First-principles data

Crystal, Space group, Case, Method, Remark, E_f [eV per atom]
TiHfCN, R3m, -, PET-OMat-S (machine-learned potential), -, -1.39
Ti-V-Ga compound TiV2Ga3, No. 65, -, WC, doubtful: it includes the strain energy of another functional's geometry, -0.32
C6H9N3S2, No. 4, -, r2SCAN+D3(BJ), -, -0.10
Fe2Si8As3P5, No. 1, P1 order with 42% unlike pairs, r²SCAN, -, -0.19